First-principles data

Compound & Theory & Remark & Formation energy, ΔE_form, using solid Ir, CH₄ gas and H₂ gas as references [eV] \\
\hline
Ir(CH2CHCHCH) adsorbed on Ir(100) & rev-vdW-DF2 & this method missed its lab check & 3.13 \\